[r²SCAN+rVV10] amorphous Si36F8O68 representing fluorosilicate glass (SiOF) with 7 at.% F, reaction Si-O + HCl → Si-Cl + H-O of one molecule with one Si-O bond, at one 1.62 Å bond picked for a low product, with the attacked Si bonded to 1 F and 3 O, and the leaving O to 2 Si at an angle of 135° to the bond, before the molecule comes (remark: the glass is a bond-switching model): attacked-Si Bader charge = 3.28 e, Bader effective charge of the departing O atom = -1.63 e
[PBEsol] polar Pca2₁ Hf0.75Zr0.25O2 containing La on 6.25% of cation sites together with compensating O-site vacancies on 1.56% of O sites, unstressed, one Hf23Zr7La2O63 special quasi-random structure, single-domain, long axis labelled 1, positive 3 along the polarization relative to the fluorite parent phase (remark: not checked against measurements): elastic constant C11 = 350 GPa, elastic constant C22 = 358 GPa, elastic constant C33 = 358 GPa, elastic constant C23 = 123 GPa, elastic constant C13 = 112 GPa, elastic constant C12 = 139 GPa
[B3LYP-D4/C-PCM] first TS on the Ge–Si cleavage pathway for F⁻ attack on the SiGe model cluster Ge(SiH3)(OH)2-SiH3 in aqueous solution, 6 further explicit waters, etchant at 1 mol/L, direct path with no adduct; at this point: Ge-F forms and Ge-Si breaks: Ge(central)–Si(leaving) bond length = 3.705 Å, imaginary-mode frequency νi (magnitude) = 37 1/cm, forming Ge–F bond distance = 1.808 Å, attack angle relative to the bond to the leaving group = 158 °
[PBE0-D3(BJ)//ωB97X-D3(BJ)] dissociative electron capture by gaseous MnO2F to give MnOF⁻ and atomic oxygen (remark: not checked against measurements; a ground state's spin is unsure): thermodynamic energy threshold E_thr at 0 K = 1.09 eV
[r²SCAN + T-matrix and Boltzmann transport] cubic AsB, substitutional Fe on the B site (FeB), 1 × 10²⁰ cm⁻³ neutral defects, each with 1 unpaired spin (remark: this method missed its lab check; leaves out scattering by the defect's spin or reorientation; rough, as its spin state depends on the k-points): phonon thermal conductivity at 200 K = 86.4 W/mK, phonon thermal conductivity at 400 K = 75.9 W/mK, phonon thermal conductivity at 600 K = 66.9 W/mK
[HSE06] O-enriched TiN(001)/a-Al2O3/TiN(001) stack (+5.2 O/nm²), int. 2 (remark: one small model of the interface; this method failed its lab check on electron barriers): hole barrier height from the Fermi level to the oxide VBM = 3.21 eV
[rev-vdW-DF2] transition state of carbon in-diffusion at the (10-10) surface of ruthenium, 1.4 C/nm², most stable subsurface site at depth ≤ 2.15 Å ↔ most stable site at depth 2.15–4.3 Å: z(C) − z(top atoms of clean surface) = -2.85 Å, C–Ru nearest-neighbour distance = 1.84 Å, C Bader charge = -0.61 e
[r²SCAN-D4//PBE0-D3(BJ)] gas-phase reaction Mg(EtCp)2 + HF → Mg(EtCp)F + EtCpH (remark: not checked against measurements; the saddle lies below the separated products; the reactants first form a complex; the barrier from the reactants' complex may be much higher): single-step enthalpy barrier at 298 K from separated reactants = -49.0 kJ mol⁻¹
[ωB97M-V/SMD//B3LYP-D4] intermediate in the aqueous cleavage of the Si-N bond of SiH3-NHSiH3 (a cluster model of hydrogen-rich nitride or polysilazane) by acid hydrolysis with H3O⁺, 3 further explicit waters, etchant at 1 mol/L, associative path; at this point: adduct: Si–N(leaving group) Wiberg bond index = 0.41, IAO atomic charge at the Si centre = 0.94 e, charge of the departing N atom in the intrinsic atomic orbital basis = -0.94 e, WBI(Si–O, new bond) = 0.42
[HSE06] alpha-GeSe, substitutional Br on the Se site (BrSe) (remark: a charge may not be stable; a further charge may be stable; this method missed its lab check): highest thermodynamically stable charge state = 1 e, minimum stable charge q_min = -1 e
[ωB97M-V//r²SCAN+rVV10] α-cristobalite SiO2(101) surface with a single-silanol density of 4.9 nm⁻², reaction O-Sn(NMe2)3* + H → O-Sn(NMe2)2(NMeCH2)* + H2 (hydrogen abstraction by a radical; following O-H* + Sn(NMe2)4 → O-Sn(NMe2)3* + HNMe2; the grafted Sn is bonded to one O of the surface), 1.63 nm² simulation cell (remark: not checked against measurements): pre-reaction adsorption energy, negative when bound = 0.18 eV, energy change on going from the separated reactants to the separated products = -0.53 eV, E_rxn with the gaseous product still adsorbed, relative to the separated reactants = -0.57 eV, desorption energy of the gaseous product = 0.04 eV
[HSE06 on r²SCAN+rVV10 geometries] Gd-doped layered hexagonal GaN (8.33% of cation sites, layers held flat), zero external stress, random alloy modelled by one Ga44Gd4N48 SQS (remark: not checked against measurements): energy difference from the wurtzite phase, E − E_wurtzite = 424.7 meV per formula unit
[rev-vdW-DF2] MoO(OH)Cl2 adsorbed on Si-terminated tetragonal MoSi2(112): net Bader charge of the adsorbate = -2.49 e, work function shift on adsorption at 1 adsorbate per 1.24 nm² = 0.50 eV, highest harmonic vibrational frequency of the adsorbate = 3356 1/cm
[r²SCAN+rVV10] slab model of the tetragonal HfO2 (110) surface (P42/nmc, free-standing, 4 cation layers), Miller indices referred to a 3.6 × 3.6 × 5.2 Å cell, 2 H2O adsorbed per 26 Å² surface cell on each side (remark: not checked against measurements): effective coordination number (ECN) in cation layer 1 from the surface, top and bottom averaged = 7.6, effective coordination number (ECN) in cation layer 2 from the surface, top and bottom averaged = 6.4
[TASK on r²SCAN geometries] GaP (space group F-43m), coherent twin boundary with (111) as the twin plane, rotation twin, 3% compression along the plane normal, enthalpy at that constant normal stress, repeat distance 34 Å (remark: not checked against measurements; a shift away from the gap comes only from the repetition): calculated BGN = 0.006 eV, ΔEv relative to the perfect crystal = -0.008 eV, conduction band offset relative to the perfect crystal (positive upward) = -0.014 eV
[r²SCAN+rVV10] 180-degree domain wall lying in (010) in ferroelectric Pca21 ZrO2, tetragonal-like pattern retained with a half-cell shift of the polar layers, biaxial strain of -2% normal to the polar axis (remark: not checked against measurements): calculated E_gap (of a single domain, on the supercell's k-mesh) = 4.38 eV, calculated E_gap (with the walls, on the supercell's k-mesh) = 4.33 eV, valence band maximum relative to that of a single domain = 0.07 eV, conduction band minimum relative to that of a single domain = 0.02 eV
[r²SCAN+rVV10] GeH4 adsorbed on Si(111), with one H on each top Si atom, coverage 0.87 per nm², intact (remark: not checked against measurements): adsorption energy, defined as E(adsorbate/surface) − E(surface) − E(free adsorbate) = -0.12 eV
[PBEsol on rescaled r²SCAN geometries] AsNb (space group I4_1md), free-standing (001) slab, 1.77 nm thick,, 12 atomic layers thick, inequivalent surfaces, Nb-terminated top covered by an ordered nitrogen overlayer at 8.3 atoms nm⁻² (remark: not checked against measurements): adsorption energy per N atom relative to ½ N2 (negative = bound, no ZPE) = -0.85 eV
[a collision-limit estimate on PBE0-D3(BJ)] gas-phase reaction CoCp(C2H4)(CO) → CoCp(CO) + C2H4 (remark: not checked against measurements): maximum possible log10 k∞ at 200 °C, k∞ in s⁻¹ = 9.6, maximum possible log10 k∞ at 300 °C, k∞ in s⁻¹ = 11.3, maximum possible log10 k∞ at 400 °C, k∞ in s⁻¹ = 12.5
[r²SCAN + T-matrix and Boltzmann transport] 3C-SiC (space group F-43m), Fe on C's site, charge +2, 2 unpaired electrons, Fe relaxed off the site, like an interstitial beside a vacancy, no free-carrier scattering, 1e20 defects/cm³ (remark: this method missed its lab check on dopants that give free carriers; leaves out scattering by the defect's spin or reorientation; may not be converged in the phonon mesh): lattice thermal conductivity κL at 300 K in the mass-only approximation for defect scattering = 276 W/mK
[harmonic transition-state theory on r²SCAN+rVV10//rev-vdW-DF2] dissociation step *CH2OH → *CH2 + *OH on the (100) facet of HfN terminated by both Hf and N (remark: the same calculation in rev-vdW-DF2 missed its lab check on barriers; the program warned about an electronic state): log10 of the forward rate coefficient in s⁻¹ at 200 °C = 8.6, log10 of the forward rate coefficient in s⁻¹ at 300 °C = 9.4, log10 of the forward rate coefficient in s⁻¹ at 400 °C = 10.0, lg(k_rev/s⁻¹) at 300 °C, site-normalised, unit coverages = -4.8
[r²SCAN-D4/SMD//B3LYP-D4 with 12 explicit outer waters] the aqueous equilibrium [Zn(H2O)6]²⁺ + H2PO4⁻ ⇌ [Zn(H2PO4)(H2O)5]⁺ + H2O, ligand, in any protonation state: phosphate (remark: the same calculation in ωB97M-V/SMD missed its lab check; the method's mean absolute error on like measurements is 1.9 log units): log K for binding at 25 °C = 0.5
[r²SCAN on r²SCAN+rVV10 geometries] bare, unpassivated amorphous InGaZnO4, Ta atom (in C10H30N5Ta; bonded to 5 N, and to O of the surface) of reacted Ta(NMe2)5 (split into C8H24N4Ta (on Ga and O) and C2H6N (on Ga)), at a coverage of 0.86/nm² (remark: one small patch, and a learned potential made the glass; other products may be lower): Bader atomic charge q(Ta) in the electronic ground state = 2.65 e, final-state Bader charge of Ta, including the core-hole charge = 2.38 e, screening electrons gained by the adsorbate with the core hole (Bader count, which overstates charge transfer) = 0.34
[RPBE on rescaled r²SCAN geometries] one additional F atom incorporated in an amorphous TiSi matrix, mean of the supercells, without zero-point correction (remark: not checked against measurements; a site's energy may be too low, if the glass itself settled; a most stable site has a host atom moved to another place, and a lower one may have been missed; a saddle's energy may be too low, if the glass itself settled; for H in metallic glasses such barriers are mostly above the measured ones; a learned potential made the glass): activation energy of the diffusion coefficient = 1.67 eV
[HSE06 on r²SCAN+rVV10 geometries] cubic zinc-blende GaN with 4.17% of the cations substituted by Gd, zero external stress, random alloy modelled by one Ga46Gd2N48 SQS (remark: not checked against measurements; 4f levels left out): valence band offset relative to the wurtzite phase (anion-aligned) = 0.00 eV, conduction band minimum relative to that of the wurtzite phase, anion-aligned = -0.17 eV
[RPBE//rev-vdW-DF2] CoCl2* + H* → CoCl* + HCl* step on the (110) surface of CoSi2 with mixed Co/Si termination (remark: this method puts whole depositions too far uphill): surface reaction energy ΔE, each adsorbate in its own cell = 0.16 eV
[HISS] interstitial O near the interface of amorphous Al2O3 on amorphous InGa3Zn2O8, 2.9 Å into the amorphous Al2O3 from interface 2, bonded to 4 Al at charge +2, bonded to 3 Al at charge -2, Fermi level at the VBM of amorphous InGa3Zn2O8, against O2 molecules (remark: one site in one model; not checked against measurements): ΔEf, charge state +1 = 0.01 eV, ΔEf, charge state 0 = 0.98 eV, ΔEf, charge state -1 = 3.71 eV, ΔEf, charge state -2 = 5.99 eV
[HSE06] cubic Dy2O3, substitutional P on the O site (PO) (remark: the host's gap may be too narrow; not checked against measurements; 4f levels left out): (1+/1−) charge transition level above the VBM = 3.44 eV, (1+/1−) charge transition level below the CBM = 2.03 eV
[ωB97M-V/SMD//B3LYP-D4] fifth intermediate in the aqueous cleavage of the Si-N bond of SiF3-NHSiH3 (a cluster model of silicon nitride) by water (helped by H2SO4), 3 further explicit waters, etchant at 1 mol/L, its parts already together, associative path; at this point: adduct: Si–N(leaving group) Wiberg bond index = 0.46, IAO atomic charge at the Si centre = 2.00 e, charge of the departing N atom in the intrinsic atomic orbital basis = -0.95 e, WBI(Si–O, new bond) = 0.72
[r²SCAN-D4//ωB97X-D3(BJ)] gas-phase DEA reaction RuH2Cl + e⁻ → RuHCl + H⁻ (remark: not checked against measurements; a species has a lower, rearranged form; a ground state's spin is unsure): thermodynamic energy threshold E_thr at 0 K = 1.90 eV
[PBEsol on r²SCAN+rVV10 geometries] isolated slab of 6 cation layers cleaved from bulk Fm-3m fluorite CeO2 parallel to (100), with 2 adsorbed H2O per face in a 29 Å² surface unit cell (remark: not checked against measurements): energy relative to the bulk cubic (fluorite, Fm-3m) phase and free H2O at 0 K = -10.0 meV per cation
[r²SCAN on r²SCAN+rVV10 geometries] adsorbate-free Al (111) facet, surface Al atom (bonded to 3 Al, and to 2 O of the adsorbate; 0.9 Å above the adsorbate-free surface's top heavy atom) beside the adsorbed product of the step MoO2Cl2 → MoOCl2* + O*, at a coverage of 0.91/nm² (remark: the product may have lower forms): Bader atomic charge q(Al) in the electronic ground state = 1.49 e, final-state Bader charge of Al, including the core-hole charge = 0.89 e